Computed values

rhombohedral Ta2Mo2O11 (R-3m) was studied in the RPA on a reaction (on r²SCAN's orbitals, with some energies from r²SCAN+rVV10) (remark: from its rivals), where its average discharge voltage to a 0.05 V cutoff vs. Li metal (RPA) equals 1.47 V.